Calculated properties

[transition-state theory on r2SCAN+rVV10] otherwise H-terminated Si(001)-(2×1) with rebonded SB steps, reaction SiHCl3(g) → SiHCl2* + Cl* (dissociative adsorption) at two neighbouring rebonded atoms at a step's foot (bare Si and bare Si), 4.73 nm² supercell (remark: this method missed its lab check on barriers; a barrierless path may exist; a lower path may exist): log10 of the number of barrier crossings per second per free site from the gas at 1 Torr, 400 °C = 1.3, log10 of the number of barrier crossings per second per free site from the gas at 1 Torr, 600 °C = 1.5, log10 of the number of barrier crossings per second per free site from the gas at 1 Torr, 800 °C = 1.7, log10 of the number of barrier crossings per second per free site from the gas at 1 Torr, 1000 °C = 1.9, log10 of the surface reaction rate constant in s⁻¹, starting from the adsorbed state, at 400 °C = 9.7, log10 of the surface reaction rate constant in s⁻¹, starting from the adsorbed state, at 600 °C = 10.3
[transition-state theory on RPBE//r2SCAN+rVV10] OH-terminated α-quartz SiO2(0001) (geminal silanols, 9.7 OH/nm²), etch step (*O)SiF3 + H2S(g) → *OH + SiF3(SH)(g) (H2S breaking the last Si-O back bond; once the site has reacted with 1 HF), cell area 1.44 nm² (remark: r2SCAN+rVV10 missed its lab check on barriers): decadic logarithm of the barrier-crossing frequency per vacant site in s⁻¹ from the gas at 1 Torr and 25 °C = -35.9, decadic logarithm of the barrier-crossing frequency per vacant site in s⁻¹ from the gas at 1 Torr and 250 °C = -20.2, decadic logarithm of the barrier-crossing frequency per vacant site in s⁻¹ from the gas at 1 Torr and 600 °C = -11.6